Compound & Space group & Method & Formation enthalpy [eV atom⁻¹] \\
\hline
BaBi2O4 & C2/m & r²SCAN & -1.74 \\
Na2Mn3F12 & Cmm2 & r2SCAN+U & -2.77 \\